DFT results

Crystal	Space group	Functional	Remark	Mixing energy relative to SiC and GeC in the Ama2 structure [meV atom⁻¹]
SiGeC2	Ama2	rSCAN	doubtful: it includes the strain energy of another functional's geometry	50.4